According to transition-state theory on RPBE with r²SCAN+rVV10's prefactor, a single H adatom on Nb(100) (remark: the same calculation in r2SCAN+rVV10 missed its lab check on barriers) has a hopping rate per path in the easiest direction at 25 °C of 7.7e+08 s⁻¹, a hopping rate per path in the easiest direction at 100 °C of 5.4e+09 s⁻¹, a hopping rate per path in the easiest direction at 250 °C of 5.3e+10 s⁻¹ and a hopping rate per path in the easiest direction at 400 °C of 1.9e+11 s⁻¹.
At the transition-state theory on r²SCAN+rVV10 level, a boron adatom on rhenium (0001) (remark: this method missed its lab check on barriers) shows a hopping rate per path in the easiest direction at 25 °C of 18000 s⁻¹, a hopping rate per path in the easiest direction at 100 °C of 1e+06 s⁻¹, a hopping rate per path in the easiest direction at 250 °C of 1e+08 s⁻¹ and a hopping rate per path in the easiest direction at 400 °C of 1.3e+09 s⁻¹.